Simulation summary

Calculations on the neutral Vac_W defect in a sheet of WSSe (36-atom cell) with HSE06 hybrid DFT yield a theoretical largest energy gap near the Fermi level of 0.926 eV and a theoretical electronic gap between occupied and empty levels of 0.622 eV.